Computed values

Ga2AsSb (Cm)
functional: r²SCAN
cell parameter a: 7.235 Å
length of lattice vector b: 4.180 Å
cell length c: 13.86 Å
crystal density: 5.410 g cm⁻³
average distance from each atom to its closest neighbor: 2.519 Å
mean separation ⟨d⟩ between gallium and its 4 closest neighbors: 2.560 Å

BiAgS (Pnma)
functional: GGA-PBE
cell parameter a: 12.50 Å
length of lattice vector b: 4.403 Å
cell length c: 6.381 Å
crystal density: 6.598 g cm⁻³
average distance from each atom to its closest neighbor: 2.553 Å
closest atom–atom distance: 2.531 Å

AuIn2Sb2 (P2/c)
functional: GGA-PBEsol
cell parameter a: 6.556 Å
length of lattice vector b: 6.522 Å
cell length c: 6.499 Å
crystal density: 9.119 g cm⁻³
average distance from each atom to its closest neighbor: 2.850 Å
β angle of the conventional unit cell: 118.6 °

CdI2-type MgBr2 (P-3m1), substitutional In impurity at the Mg site, 25% In-doped, under -0.5% (0001) epitaxial strain
functional: PBE+D3(BJ)
cell parameter a: 3.795 Å
cell length c: 6.437 Å
avg. dopant–NN distance (6 neighbors): 2.836 Å
volume change per atom: 2.328 %

defect chalcopyrite Ga2CdSe4 (I-4), substitutional Si impurity at the Ga site (site 1 of 2), 10% Si-doped, under -0.5% (001) epitaxial strain
functional: GGA-PBE
cell parameter a: 5.839 Å
cell length c: 11.11 Å
avg. dopant–NN distance (4 neighbors): 2.333 Å
volume change per atom: 0.474 %

Al (I4/mmm), substitutional Ag, on 1 of 36 sublattice sites
functional: GGA-PBE
cell parameter a: 2.855 Å
cell length c: 4.053 Å
avg. dopant–NN distance (12 neighbors): 2.872 Å
volume change per atom: 0.228 %

AlInS3 (R-3)
functional: GGA-PBE
cell parameter a: 6.342 Å
cell length c: 17.30 Å

BaH2 (Pnma), substitutional La impurity at the Ba site, on 1 of 8 sublattice sites
functional: r²SCAN
cell parameter a: 6.673 Å
length of lattice vector b: 4.093 Å
cell length c: 7.771 Å
avg. dopant–NN distance (9 neighbors): 2.520 Å
volume change per atom: -4.024 %

bcc Ba
functional: GGA-PBEsol
cell parameter a: 4.881 Å
crystal density: 3.922 g cm⁻³
average distance from each atom to its closest neighbor: 4.227 Å
mean separation ⟨d⟩ between barium and its 8 closest neighbors: 4.227 Å
measured: a = 5.02 Å (bcc), density 3.6 g/cm³ (bcc)

TiZrMgO5 (Amm2), substitutional N impurity at the O site (next to 2 Mg and 2 Ti), doped with 10% nitrogen
functional: r²SCAN
cell parameter a: 10.32 Å
length of lattice vector b: 3.846 Å
cell length c: 10.18 Å
avg. dopant–NN distance (4 neighbors): 2.110 Å
volume change per atom: 1.501 %

TiO2 (Imma), substitutional N impurity at the O site (site 1 of 2), 12.5% N-doped, under +3% (100) epitaxial strain
functional: GGA-PBEsol
cell parameter a: 3.727 Å
length of lattice vector b: 3.886 Å
cell length c: 9.839 Å
avg. dopant–NN distance (3 neighbors): 2.001 Å
volume change per atom: 1.434 %

Ga4Cu3Ba (P4/mmm)
functional: GGA-PBE
cell parameter a: 4.340 Å
cell length c: 8.277 Å

InAlSb2 (R3m)
functional: GGA-PBEsol
cell parameter a: 4.485 Å
cell length c: 21.96 Å

GeSi2 (Imma)
functional: GGA-PBEsol
cell parameter a: 3.896 Å
length of lattice vector b: 11.67 Å
cell length c: 5.499 Å
crystal density: 3.420 g cm⁻³
average distance from each atom to its closest neighbor: 2.367 Å
smallest separation between two non-hydrogen atoms: 2.350 Å

3R-NbS2
functional: PBE+D3(BJ)
cell parameter a: 3.299 Å
cell length c: 17.62 Å
crystal density: 4.712 g cm⁻³
average distance from each atom to its closest neighbor: 2.463 Å
average interlayer distance d: 5.872 Å
measured: a = 3.33, c = 17.891 Å (rhombohedral), density 4.4 g/cm³ (rhombohedral, 298 K)

GeSi3 (P3m1), substitutional As impurity at the Ge site, doped with 11.1% arsenic
functional: GGA-PBE
cell parameter a: 3.900 Å
cell length c: 6.421 Å
avg. dopant–NN distance (4 neighbors): 2.445 Å
volume change per atom: -0.039 %